Calculated properties

When a Sn-for-Al substitution (Sn_Al) in Cr3Si-type Mo3Al (1 in 8) is calculated with r2SCAN-L (remark: doubtful: it includes the strain energy of another functional's geometry), the substitution energy is 1.3 eV. We ran HSE06 on a neutral Al vacancy (V_Al) (next to 6 Al, 6 Cu and 2 Ni) in orthorhombic NiCu5Al6 [Cmmm, #65] (36-atom cell, from the pure elements) (remark: doubtful: it includes the strain energy of another functional's geometry) and found that its formation energy is 0.5 eV.